- α-cristobalite SiO2 (101) with silanol number αOH = 4.9 nm⁻² (single silanols), C atom (in C6H18BiClSbSi2; bonded to 3 H and Si; one of 6 alike) of the adsorbed product of the step O-BiCl2* + Sb(SiMe3)3 → O-BiCl(Sb(SiMe3)2)* + SiMe3Cl (earlier: BiCl3 binds at O-H and loses Cl as HCl), θ = 0.61 nm⁻²: r²SCAN+rVV10 (remark: the product may have lower forms) bond length C-H 1.09 Å, bond length C-Si 1.87 Å, height above the adsorbate-free surface's top heavy atom 2.9 Å